Computed values

| formula | case | functional | remark | result |
|---|---|---|---|---|
| iPrOH adsorbed on bare GaAs(110) | coverage 0.74 × 10¹⁴ cm⁻², molecular state | HSE06-D3//r²SCAN+rVV10 | the same calculation in r2SCAN+rVV10 missed its lab check | adsorption energy (negative if bound) -1.15 eV |
| AlI3 adsorbed on the mixed aluminum/scandium-terminated (111) face of Al3Sc already covered with 4.3 N(CH3)2 species per square nanometer | simulation cell of 1.16 nm² in the surface plane | optB88-vdW//rev-vdW-DF2 | the same calculation in rev-vdW-DF2 missed its lab check on clean surfaces; an adsorbed state may be short-lived | adsorption energy E_ads (negative = bound) -0.94 eV |
| Mo(CH2CHCHCH2)3 adsorbed on Mo(110) precovered with 1.7 CH2CHCHCH2 per nm² | 1.75 nm² cell | RPBE//rev-vdW-DF2 | the same calculation in rev-vdW-DF2 missed its lab check on clean surfaces | adsorption energy E_ads (negative = bound) -0.07 eV |
| Ta(NMe2)5 adsorbed on bare β-Si3N4(0001) | coverage 0.67 × 10¹⁴ cm⁻², molecular state | r²SCAN+rVV10 | not checked against measurements; the surface is metastable, as it has a lower form; at best metastable, as a reacted form is lower in r2SCAN+rVV10 | adsorption energy (negative if bound) -4.10 eV |
| Al(EtCp)Cl2 adsorbed on Al/Ru-terminated RuAl(110) | - | RPBE//rev-vdW-DF2 | the same calculation in rev-vdW-DF2 missed its lab check; an adsorbate's ring lies on the surface, and has nearly left its metal | adsorption energy E_ads (negative = bound) -1.14 eV; E_f (vs. Al(s), CH4(g), HCl(g), H2(g)) 4.77 eV |
| SiH3Cl adsorbed on Si-terminated IrSi(011) (b < a < c) precovered with 19.1 Ir nm⁻² | simulation cell of 1.57 nm² in the surface plane | r²SCAN+rVV10//rev-vdW-DF2 | the same calculation in rev-vdW-DF2 missed its lab check on clean surfaces; it may split as it lands | adsorption energy E_ads (negative = bound) -0.76 eV |
| MoO2Cl* on Si-terminated Mo3Si(110) precovered with 17.7 Si*/nm² | simulation cell of 1.35 nm² in the surface plane | rev-vdW-DF2 | this method missed its lab check on clean surfaces; the search may have missed a lower arrangement of the layer | adsorption energy E_ads (negative = bound) -3.65 eV |
| SiHCl3 adsorbed on a silicon-terminated C54 TiSi2(111) surface already carrying 4.4 CH3CH(CH3)O per square nanometer | simulation cell of 1.36 nm² in the surface plane | rev-vdW-DF2 | this method missed its lab check on clean surfaces; the surface itself rearranges; the layer rearranges into a lower form than its reference; the search may have missed a lower arrangement of the layer | adsorption energy E_ads (negative = bound) -0.29 eV |
| SiH4 adsorbed on the Si-terminated TaSi2(10-12) surface pre-covered by 7.9 Br nm⁻² | simulation cell of 1.53 nm² in the surface plane | optB88-vdW//rev-vdW-DF2 | the same calculation in rev-vdW-DF2 missed its lab check on clean surfaces; the surface itself rearranges; it may split as it lands; the layer has a lower arrangement that the search missed; may include a further rebuilding of the surface | adsorption energy E_ads (negative = bound) -0.28 eV |
| NO on Ir(111) at an initial Cp coverage of 1.9 nm⁻² | simulation cell of 1.61 nm² in the surface plane | RPBE//rev-vdW-DF2 | the same calculation in rev-vdW-DF2 missed its lab check on clean surfaces; the layer has a lower arrangement that the search missed | adsorption energy E_ads (negative = bound) -1.51 eV |
| atomic Br on Al-terminated Al3Ti(110) with 8.6 Br per nm² preadsorbed | simulation cell of 1.4 nm² in the surface plane | rev-vdW-DF2 | this method missed its lab check on clean surfaces; the surface itself rearranges; the layer rearranges into a lower form than its reference; an adsorbed state may be short-lived; the layer has a lower arrangement that the search missed; may include a further rebuilding of the surface | adsorption energy E_ads (negative = bound) -1.69 eV; E_ads − E_ads(clean surface), positive if weaker 1.53 eV |
| acetic acid adsorbed on bare 4H-SiC(11-20) | coverage 0.93 per nm², intact | r²SCAN+rVV10 | this method missed its lab check; at best metastable, as a reacted form is lower in r2SCAN+rVV10 | adsorption energy (negative if bound) -2.35 eV |